Calculated properties

Q: What does MACE-MPA-0 (machine-learned potential) give for rhombohedral BaB2GeO6 [R-3, #148]?
A: The mean atomic volume is 12.1 Å³ per atom.